r2SCAN gives EuPdAu₄ in R3m, no. 160 a mass density of 14.79 g/cm3, a signed distance to the hull of all other phases (positive above) of -34 meV atom⁻¹, a cohesive energy of the solid of 3.88 eV per atom and a density of states at the Fermi level of 0.40 per eV per atom. r²SCAN+rVV10 gives CsPtAs3 in Cmcm a mass density of 5.32 g/cm3, a signed distance to the hull of all other phases (positive above) of 409 meV atom⁻¹, a cohesive energy of the solid of 3.42 eV per atom and a density of states at the Fermi level of 0.27 per eV per atom. r2SCAN gives Rb2Ti4O9 in P-1 (no spin) a calculated band gap of 3.5 eV. PBEsol predicts that CaCu₂ in Imma, no. 74 has a magnetic moment per atom of 0.0 Bohr magnetons per atom. r2SCAN predicts that NaAlSi₃O₈ in P4̄, no. 81 has a magnetic moment per atom of 0.0 Bohr magnetons per atom. PBE predicts that Ti₆O₂S in P6₃/mmc, no. 194 (spin polarization neglected) has a ΔE_f of -1.5 eV per atom. PBEsol+DMFT at 600 K, paramagnetic gives CoFeF6 in P2/m (double counting: following, kelvin: 600) a gap in the paramagnetic DMFT spectral function of 4.3 eV, a largest long-lived local moment of the paramagnet along a single axis from dynamical mean-field theory of 4.8 Bohr magnetons and a maximum DMFT instantaneous local moment √⟨m_z²⟩ of 4.81 Bohr magnetons. HSE06 predicts that Pb₂AlTaO₆ in Fm3̄m, no. 225 has a calculated band gap of 3.8 eV.